1. cubic yttrium(III) oxide (Ia-3), Y-site Ge, Y site with 6 O ligands, mean bond length 2.28 Å, net spin moment 0 μB when the charge is -1 and 1 μB when it is -2, metastable geometry at charge -1: DD-r2SCAN (remark: such values missed their lab check) vertical optical transition energy for electron ionization at q = -2 2.79 eV
2. GaAs (gallium(III) arsenide), As-site O, μ_tot(q = +1) = 0 μB, μ_tot(q = 0) = 1 μB: DFT-HSE06 (remark: one charge is never the lowest (negative U); such energies were too low in their lab check) vertical optical transition energy for electron ionization at q = 0 0.76 eV, vertical emission energy for recombination of a valence band hole with the defect in charge state 0 0.59 eV, vertical photoionization energy for hole emission from charge state +1 1.34 eV
3. 4H-silicon carbide, Si-site vanadium complexed with Si-site Ga, on a hexagonal Si lattice site and a quasi-cubic Si lattice site, respectively, total spin moment 1 μB in the -1 charge state and 2 μB in the -2 charge state: DFT-r2SCAN (remark: the pair isn't bound at some charges; such energies were too low in their lab check) vertical optical transition energy for electron ionization at q = -2 0.58 eV, vertical emission energy for recombination of a valence band hole with the defect in charge state -2 2.02 eV
4. monoclinic zirconium oxide, Zr-site Pd, μ_tot(q = +1) = 1 μB, μ_tot(q = 0) = 0 μB: DFT-r2SCAN (remark: the same atoms are lower as another defect; the host also self-traps holes; such energies were too low in their lab check) vertical photoionization energy for hole emission from charge state +1 0.83 eV